Calculations on a surface Al atom (bonded to 6 Ni and 2 Al, and to Cl of the adsorbate; 0.1 Å above the adsorbate-free surface's top heavy atom; one of 4 alike) beside intact adsorbed NbCl5 on bare NiAl(110) surface (adsorbed at a surface density of 1.08 × 10¹⁴ per cm²) with r2SCAN+rVV10 yield a min. Al-Ni bond distance of 2.49 angstrom, a largest bonded Al–Ni distance of 2.64 angstrom, a shortest Al–Al bond of 2.87 angstrom, a longest Al-Al bond distance of 2.90 angstrom and a length of the Al-Cl bond to the adsorbed species of 2.32 angstrom.